First-principles data

Crystal & Method & Remark & Result \\
\hline
film of BiFeO3(11-20) [R3c] on GaN(110) [F-43m] & r²SCAN+rVV10 & - & work of separation 2.44 J/m2; shortest interfacial contact distance 1.87 angstrom; interfacial dipole -0.03 eV \\
film of PtCoO2(0001) [R-3m] on Ba3GeO(010) [Pnma] & r²SCAN+rVV10 & - & shortest interfacial contact distance 2.08 angstrom; interfacial dipole 2.98 eV \\
MgGeN2(010) [Pna2_1]/AlGa3N4(010) [Cm] [wurtzite (11-20)] interface & r²SCAN+rVV10 with HSE06 band edges & - & VBO (MgGeN2 relative to AlGa3N4) -0.49 eV; CBO (MgGeN2 relative to AlGa3N4) -0.05 eV \\
ZnTe(110) [F-43m]/CdZnTe2(100) [P-4m2] [zincblende (110)] interface, coincidence cell 2 & r²SCAN+rVV10 with dielectric-dependent hybrid r²SCAN band edges & not checked against measurements & VBO (ZnTe relative to CdZnTe2) -0.01 eV; CBO (ZnTe relative to CdZnTe2) 0.48 eV \\
LaCuOS(001) [P4/nmm]/AlInN2(100) [Pmc2_1] [wurtzite (11-20)] interface & r²SCAN+rVV10 with HSE06 band edges & - & VBO (LaCuOS relative to AlInN2) 0.56 eV; CBO (LaCuOS relative to AlInN2) 0.90 eV \\
film of Ca2V2O7(001) [P-1] on CuInS2(110) [I-42d] & r²SCAN+rVV10 & - & work of separation 0.57 J/m2; shortest interfacial contact distance 2.23 angstrom; interfacial dipole -1.09 eV \\
film of Co2MnSi(110) [Fm-3m] on Cu2CdGeSe4(001) [I-42m] & r²SCAN+rVV10 & this method failed a lab check: work of separation & work of separation 1.50 J/m2 \\
film of TiSi2(021) [Cmcm] on CaF2(111) [Fm-3m] & r²SCAN+rVV10 & - & shortest interfacial contact distance 1.78 angstrom; interfacial dipole 0.97 eV \\
TiN(001) on PtCoO2(11−20) (delafossite type) & r²SCAN+rVV10 & - & metal–substrate distance 1.92 angstrom \\
film of KLaTe2(10-11) [R-3m] on MnO2(100) [P4_2/mnm] & r²SCAN+rVV10 & - & work of separation 1.43 J/m2; shortest interfacial contact distance 2.14 angstrom; interfacial dipole -3.09 eV \\
Fm-3m La(100) on F-43m AlP(110) & r²SCAN+rVV10 & this method failed a lab check: work of separation & work of separation 1.98 J/m2 \\
TiB2 contact to N-terminated diamond(001) & r2SCAN & - & interfacial energy 2.31 J/m2 \\
Cu contact to N-terminated diamond(111) & r2SCAN & - & interfacial energy 4.59 J/m2 \\
InSe on ZrSe2 & r²SCAN+rVV10 with HSE06 band edges & - & CBO (InSe relative to ZrSe2) 0.828 eV \\
1L-In2Se3-oct/1L-GaSe & r²SCAN+rVV10 with HSE06 band edges & this method failed a lab check: barrier for holes & VBO (GaSe relative to In2Se3-oct) 0.440 eV \\
P3121 Te(10-10) on Pnnm RuAs2(101) & r²SCAN+rVV10 with HSE06 band edges & - & VBO (Te relative to RuAs2) 0.30 eV; CBO (Te relative to RuAs2) -0.29 eV \\